Simulation summary

With HSEsol, we obtain for Ge2SeTe in Cm (remark: doubtful: it includes the strain energy of another functional's geometry) an E − E(R3m order, 40% unlike pairs) of 17.46 meV atom⁻¹.

With DFT-PBEsol, we obtain for NaBiS2 in Pm an E − E(R3m order, 40% unlike pairs) of 45.64 meV atom⁻¹.